crystal	method	remark	electron barrier [eV]	hole barrier [eV]
silicon(110) contacted by lithium	r²SCAN with HSE06 band edges	-	0.294	0.825
I41md TaAs(101) on P63mc AlN(10-10)	r²SCAN+rVV10 with HSE06 band edges	this method failed a lab check: a barrier's change between two metals on one substrate	2.45	3.19